Task: estimate the transition-state theory on rev-vdW-DF2//r²SCAN+rVV10 result for the reaction [CHO2]* + MoCl5 → Cl* + [CHO2]MoCl4 at a full inhibitor layer of HCOOH (bound by HCOOH + OH* → CHO2* + H2O; 4.1 per nm²), less one molecule per cell, on non-crystalline SiO2 with 4.1 surface OH groups per square nanometer (1.45 nm² supercell, gas pressure 10 Pa) (remark: not checked against measurements; a higher saddle may lie on the way; an unconfirmed saddle; one patch of a glass that a learned potential made; the separated products may be too high; the slab has a lower form; with estimated vibrations).
Answer: log10 of the net rate per site in s⁻¹ at 250 °C, ignoring competing reactions -4.9, log10 of the net rate per site in s⁻¹ at 400 °C, ignoring competing reactions -4.2 and log10 of the net rate per site in s⁻¹ at 550 °C, ignoring competing reactions -3.7

Task: estimate the optB88-vdW//r²SCAN+rVV10 result for a full inhibitor layer of butanethiol (bound by BuSH → C4H9S* + ½ H2) on bare Cu(110) (1.08 nm² cell, 5.6 molecules per nm²) (remark: r2SCAN+rVV10 missed its lab check on layers' densities and losses).
Answer: mean reaction energy, ΔE_rxn, per molecule -1.71 eV and reaction energy for returning the most weakly bound molecule to the layer -1.84 eV